First-principles data

MoSi2 [I4/mmm], C11b structure, under a constant hydrostatic pressure of 4 GPa, in shear on (110) along [1-11], other stresses relaxed, stress and strain counted from the hydrostatic state / r²SCAN (remark: not checked against measurements) / ideal shear strength τ_max (first peak of true stress vs. strain): 32.8 GPa / shear strain (engineering) at peak stress: 24.5 %
fluorinated (010)-oriented beta-phase Ga2O3, fluorine areal density 11.6×10¹⁴ cm⁻², ligand transfer F* + SnCl4 → Cl* + SnFCl3, which hands Cl to a top Ga atom (originally bonded to 3 F and 2 O), 1.37 nm² cell / r2SCAN+rVV10 (remark: the surface is metastable, as it has a lower form) / interatomic Cl-Ga distance in the activated complex (bond made by the reaction): 2.23 Å / interatomic Sn-F distance in the activated complex (bond made by the reaction): 2.02 Å / tin-chlorine distance in the transition-state geometry, for the bond that breaks: 2.97 Å / F–Ga distance at the saddle point, shorter of two bonds broken by the reaction: 1.94 Å / F-Ga distance at the transition state, a bond that the reaction breaks, longer of two: 4.50 Å / lower-bound estimate of the imaginary harmonic frequency at the transition state: 39 cm-1
the gas-phase reaction VO(OiPr)3 + HF → VOF(OiPr)2 + iPrOH / r2SCAN-D4//PBE0-D3(BJ) (remark: not checked against measurements) / ΔrH(298 K): -22.8 kJ mol⁻¹
wurtzite AlN doped with 25% Y on the cation sites, with the dopants aligned in continuous columns along the c axis, stress-free, Al36Y12N48 cell, single domain / LDA (remark: the same calculation in r2SCAN+rVV10 missed its lab check) / 33 component of the piezoelectric strain tensor d: 11.2 pm/V / 31 component of the piezoelectric strain tensor d: -4.8 pm/V / 15 component of the piezoelectric strain tensor d: -5.3 pm/V / effective piezoelectric coefficient d33,f of a clamped film along c: 7.33 pm/V
cubic diamond (carbon), erbium substitutional / DD-RSH-CAM (remark: not converged with the cell's size; this method missed its lab check; 4f levels left out) / (2+/+) defect level above the top of the valence band: 0.37 eV / (2+/+) defect level below the bottom of the conduction band: 5.19 eV / (+/0) defect level above the top of the valence band: 1.21 eV / (+/0) defect level below the bottom of the conduction band: 4.35 eV / (0/-) defect level above the top of the valence band: 2.49 eV / (0/-) defect level below the bottom of the conduction band: 3.07 eV
two-atom system of uncharged Nb and Sb in free space, lowest electronic state found, spin-unrestricted / scalar-relativistic MP2 (remark: unlike r2SCAN's) / net number of unpaired spins at a separation of 0.4 Å: 0.00 / net number of unpaired spins at a separation of 0.45 Å: 0.00 / net number of unpaired spins at a separation of 1.3 Å: 0.00 / net number of unpaired spins at a separation of 1.8 Å: 2 / net number of unpaired spins at a separation of 2 Å: 0.00 / net number of unpaired spins at a separation of 2.2 Å: 0.00
gaseous nacnac, name: the neutral radical of the N,N'-dimethyl-2,4-pentanediiminato ligand / ωB97X-D3(BJ) / least positive Hirshfeld partial charge among the CH3 groups: 0.05 e / most positive CH3 group charge (Hirshfeld): 0.08 e / Hirshfeld charge on each N atom: -0.18 e / lowest Hirshfeld charge on any C atom not bonded to H: 0.05 e / maximum Hirshfeld charge on a single C atom with no attached H: 0.06 e / Hirshfeld charge summed over the atoms of the CH moiety: 0.03 e
otherwise clean Ge(001)-2×1, with one As atom as the first atom's partner in its dimer, reaction Cl* + H* → HCl(g) (recombinative desorption) at neighbouring atoms of two dimers in one row (Ge-Cl and Ge-H), 2.56 nm² cell / RPBE//r2SCAN+rVV10 (remark: r2SCAN+rVV10 missed its lab check on barriers; no saddle was found) / activation energy barrier (E_a): 1.39 eV